When zinc-blende-type AlN alloyed with Nd at a cation fraction of 25% (zero external stress, random alloy modelled by one Al36Nd12N48 SQS) is calculated with r2SCAN+rVV10 (remark: not checked against measurements), the E − Ewz is 103.2 meV per formula unit.
When zinc blende AlN co-doped with 4.17% Li and 4.17% V on the cation sites (zero external stress, random alloy modelled by one Al44Li2V2N48 SQS) is calculated with DFT (r2SCAN) (remark: not checked against measurements; a structure has almost no gap, so the k-mesh may be too coarse), the E − Ewz is 79.2 meV per formula unit.
We ran HSE06 on r2SCAN+rVV10 geometries on rock salt Al0.67Sc0.33N with Ca on 18.8% of the cation sites and compensating vacancies on 6.25% of the N sites (stress-free, one quasi-random Al23Sc16Ca9N45 cell) (remark: the same calculation in r2SCAN+rVV10 missed its lab check) and found that its E − Ewz is 25.3 meV per formula unit.
When layered hexagonal (held flat) GaN with Ca on 25% of the cation sites and Hf on 25% of the cation sites (stress-free, one quasi-random Ga24Ca12Hf12N48 cell) is calculated with DFT (LDA) (remark: not checked against measurements), the E − Ewz is 107.7 meV per formula unit.
When Zn/Si co-substituted Al0.75Sc0.25N in the layered hexagonal phase, kept flat, with cation-site fractions of 2.08% and 2.08%, respectively (zero external stress, random alloy modelled by one Al34Sc12SiZnN48 SQS) is calculated with DFT (LDA) (remark: not checked against measurements), the E − Ewz is 76.2 meV per formula unit.
When B-substituted AlN in the rocksalt structure (B cation-site fraction 6.25%) (zero external stress, random alloy modelled by one Al45B3N48 SQS) is calculated with r2SCAN+rVV10 (remark: this method missed its lab check), the E − Ewz is 357.6 meV per formula unit.
When zinc-blende-type Al0.75Sc0.25N alloyed with Gd at a cation fraction of 4.17% (zero external stress, random alloy modelled by one Al34Sc12Gd2N48 SQS) is calculated with DFT-PBEsol (remark: not checked against measurements), the E − Ewz is 105.7 meV per formula unit.
When zinc blende Al0.67Sc0.33N co-doped with 2.08% Mg and 2.08% Hf on the cation sites (zero external stress, random alloy modelled by one Al30Sc16HfMgN48 SQS) is calculated with HSE06 on r2SCAN+rVV10 geometries (remark: not checked against measurements), the E − Ewz is 121.0 meV per formula unit.
When zinc blende GaN with Be on 8.33% of the cation sites and O on 8.33% of the anion sites (stress-free, one quasi-random Ga44Be4N44O4 cell) is calculated with r2SCAN+rVV10 (remark: not checked against measurements), the E − Ewz is 7.2 meV per formula unit.
We ran DFT-PBEsol on layered hexagonal (held flat) Zn0.67Mg0.33O with Be on 8.33% of the cation sites (stress-free, one quasi-random Zn28Mg16Be4O48 cell) (remark: not checked against measurements) and found that its E − Ewz is 82.1 meV per formula unit.
We ran DFT (LDA) on zinc-blende-type AlN alloyed with Nd at a cation fraction of 16.7% (zero external stress, random alloy modelled by one Al40Nd8N48 SQS) (remark: not checked against measurements) and found that its E − Ewz is 62.9 meV per formula unit.
When zinc blende Al0.75Sc0.25N with Zn on 18.8% of the cation sites and compensating vacancies on 6.25% of the N sites (stress-free, one quasi-random Al27Sc12Zn9N45 cell) is calculated with r2SCAN+rVV10 (remark: not checked against measurements), the E − Ewz is 94.4 meV per formula unit.
When Lu-doped layered hexagonal AlN (25% of cation sites, layers held flat) (zero external stress, random alloy modelled by one Al36Lu12N48 SQS) is calculated with r2SCAN+rVV10 (remark: not checked against measurements), the E − Ewz is 191.9 meV per formula unit.
When cubic (B1) AlN with 4.17% cation-site Mg and 4.17% anion-site O substitution (zero external stress, random alloy modelled by one Al46Mg2N46O2 SQS) is calculated with DFT (LDA) (remark: the same calculation in r2SCAN+rVV10 missed its lab check), the E − Ewz is 171.7 meV per formula unit.
When rock salt ZnO with uncompensated vacancies on 2.08% of the O sites (stress-free, Zn48O47 cell) is calculated with DFT (r2SCAN) (remark: the same calculation in r2SCAN+rVV10 missed its lab check), the E − Ewz is 217.0 meV per formula unit.
We ran DFT (r2SCAN) on cubic rocksalt (B1) Al0.67Sc0.33N doped with germanium on 6.25% of the cation sites, charge-balanced by vacancies on 2.08% of the cation sites (zero external stress, random alloy modelled by one Al28Sc16Ge3N48 SQS) (remark: the same calculation in r2SCAN+rVV10 missed its lab check) and found that its E − Ewz is 165.0 meV per formula unit.